Within r2SCAN, trigonal TiSn2SiO8 (space group P3m1, trigonal) (remark: doubtful: it includes the strain energy of another functional's geometry) is found to have an excess enthalpy over a mechanical mixture of P3m1 TiSi3O8 and P3m1 TiSn3O8 of 11.04 meV/atom.